Calculated properties

At the PBEsol level, CrTaF6 (P4/mmm) shows an average DOS within approximately ±0.4 eV of the Fermi level of 0.420 states/eV per atom, a spin polarization ratio near the Fermi energy of -8.76 % and a highest spin moment of any atom of 3.252 μB.
At the LDA level, a (101) slab of ZrV2Ga4 (I4/mmm) (4.0 Å film) (remark: doubtful: it includes the strain energy of another functional's geometry) shows an E_surf of 1.74 J/m2.
At the PET-OMat-S (machine-learned potential) level, a neutral In vacancy (site 3 of 4) in In4Al4P7As (Pm) (32-atom cell, from the pure elements) shows an energy of formation of 3.32 eV.
At the HSE12 level, a (100) film of CaAl2Te4 (about 12 Å thick (on the ordered crystal's own axes), with S for the outermost Te) shows a calculated smallest direct gap of 2.991 eV.
At the r2SCAN level, a P dopant on a S site (site 1 of 3) in Cd5Zn3S3Se5 (P3m1) (1 in 9) shows an energy of substitution of 2.30 eV.
According to HISS, a (001) slab of Zn2NI (Pnma) (11.8 Å film) has a calculated Eg of 3.43 eV.
At the r2SCAN level, CoAl2TeO8 (Cmmm) shows an average volume per atom of 9.4 Å³/atom.
At the r2SCAN level, a (010) slab of GaAlAsSb (Pmc21) (7.2 Å film) shows a calculated smallest direct gap of 0.729 eV.
According to LDA, Zr6GeBi2 (P-62m) (remark: doubtful: it includes the strain energy of another functional's geometry) has a heat of formation of -0.56 eV/atom.
At the HSE06 level, the (10-10) surface of TiCoAl (P63/mmc) (3.6 Å film) shows a work function of 2.97 eV.
At the PBEsol level, a slab model of the (001) surface of Ti5O2 (about 8 Å thick) shows a unit cell dimension a of 5.111 angstrom, a cell length b of 12.91 angstrom, an average distance from each atom to its closest neighbor of 2.024 angstrom and a geometric thickness (center to center of the outermost atoms) of 6.527 angstrom.
According to HSE12s, a (110) slab of MgAgP (F-43m) (10.7 Å film) (remark: doubtful: it includes the strain energy of another functional's geometry) has an E_surf of 0.72 J/m2.
According to WC, a (001) slab of HfTaGe (I4/mmm) (14.6 Å film) (remark: doubtful: it includes the strain energy of another functional's geometry) has an E_surf of 1.89 J/m2.
At the PBEsol level, a (10-10) slab of Ti4Nb3Pt2 (P-3m1) (7.7 Å film) shows an average DOS within approximately ±0.2 eV of the Fermi level of 0.946 states/eV per atom.
According to PBEsol, a Co dopant on a Fe site (next to 4 Fe and 4 Ge) in D03 Fe3Ge (1 in 24) has an average DOS within approximately ±0.4 eV of the Fermi level of 0.845 states/eV per atom, a spin polarization ratio near the Fermi energy of 1.98 %, a net μ_spin per cell of 40.21 μB and a highest spin moment of any atom of 2.597 μB.
According to PBEsol, a (110) slab of CaHf4Zn5 (P4/mmm) (9.4 Å film) has an average DOS within approximately ±0.2 eV of the Fermi level of 0.803 states/eV per atom.
According to r2SCAN, a Rh dopant on a Si site (4-fold site) in γ-silicon nitride (Fd-3m) (16.7% Rh) (remark: doubtful: the moment doesn't fit the electron count, so bands are partly filled on this k-mesh) has a net μ_spin per cell of 0.760 μB and a highest spin moment of any atom of 0.477 μB.
At the r2SCAN level, Sc3GaAlN5 (Imm2) shows an effective mass of electrons of 0.38 m₀.
At the r2SCAN level, a (10-10) slab of AuAg5 (P-62m) (12.9 Å film) shows a work function of 4.17 eV.
At the r2SCAN+SOC level, a (100) slab of Rh5Pt2 (I4/mmm) (4.0 Å film) shows a work function of 4.57 eV.
At the PBEsol level, neutral N at an interstitial site in Ba3CaIr2O9 (P-3m1) (30-atom cell, from the pure elements) (remark: doubtful) shows an energy of formation of 2.56 eV.
According to r2SCAN, a (110) slab of VIr2Zn (P4/mmm) (3.9 Å film) has a work function of 4.91 eV.
At the r2SCAN+D3(BJ) level, Zn substituting for Mg (next to 3 Se and 1 Te) in Mg2Cd4Se3Te3 (Cm) (1 in 6) shows a calculated widest DOS gap near the Fermi level EF of 1.021 eV and a calculated energy of the lowest unoccupied state relative to the highest occupied state of 1.021 eV.
At the PBEsol level, BeZn3Se2S2 (Cmm2) shows an incompressibility of 75 GPa.
According to SevenNet-l3i5 (machine-learned potential), HfTiNi2SiGe (Cm) has a Voigt–Reuss–Hill shear modulus of 44.61 GPa, a Young's modulus E in the Hill approximation of 121.8 GPa, a highest phonon frequency at q = 0 for the cell used in the calculation of 349.2 cm⁻¹, an energy relative to the composition-weighted average of HfTiNi2Si2 and HfTiNi2Ge2 in their R3m forms of 6.667 meV per atom, a νH of 0.366 and a longitudinal wave velocity of the polycrystalline aggregate of 5.161 km/s.
At the r2SCAN+rVV10 level, a (010) slab of Zr5TiZn6 (Cmmm) (20.7 Å film) shows an E_surf of 2.06 J/m2.
According to r2SCAN, Sn4SbAs2 (I-42m) has an average DOS within approximately ±0.4 eV of the Fermi level of 0.321 states/eV per atom.
According to PBEsol, a (010) slab of Sn2Te5 (C2/m) (4.3 Å film) has a calculated smallest direct gap of 0.792 eV.
At the PBEsol level, the (010) surface of BaAg2Te2 (Pnma) (4.6 Å film) shows an E_surf of 0.40 J/m2.
According to SevenNet-0 (machine-learned potential), CsRbNa2Cd2O4 (C2) has a highest phonon frequency at q = 0 for the cell used in the calculation of 424.3 cm⁻¹.
According to EAM (force field), CoPt2Pd (P4/mmm) has a C44 of 86.81 GPa, a νH of 0.382, a longitudinal wave velocity of the polycrystalline aggregate of 4.497 km/s, a polycrystalline shear wave velocity of 1.965 km/s and a Debye temperature from elastic constants of 275.3 K.
According to r2SCAN+rVV10, Hf5Co4Pd (P4/mmm) (remark: doubtful: it includes the strain energy of another functional's geometry) has a heat of formation of -0.45 eV/atom.